At the transition-state theory on HSE06-D3(BJ)//r2SCAN+rVV10 with a CCSD(T) cluster correction level, the etch step (*O)3SiF + ClF3(g) → (*O)2SiF2 + *OClF2 (ClF3 breaking the Si-O back bond) on amorphous SiO2 with an areal fluorine density of 4.1 atoms/nm² (at the Si that starts bonded to F at 1.56, O at 1.61, O at 1.62 and O at 1.64 Å, whose 1.64 Å bond breaks, 1.45 nm² cell) (remark: r2SCAN+rVV10 missed its lab check on barriers; a lower path may exist; one patch of a glass that a learned potential made; one site of one small amorphous model; the surface is metastable, as it has a lower form) shows a log10 of the rate of crossing the barrier in s⁻¹ (from the gas at 1 Torr, per free site, 25 °C) of -11.6, a log10 of the rate of crossing the barrier in s⁻¹ (from the gas at 1 Torr, per free site, 250 °C) of -6.4, a log10 of the rate of crossing the barrier in s⁻¹ (from the gas at 1 Torr, per free site, 600 °C) of -3.4, a log10 of the rate constant of crossing the barrier in s⁻¹ (from the adsorbed state, 25 °C) of -6.0, a log10 of the rate constant of crossing the barrier in s⁻¹ (from the adsorbed state, 250 °C) of 1.5 and a log10 of the rate constant of crossing the barrier in s⁻¹ (from the adsorbed state, 600 °C) of 5.5.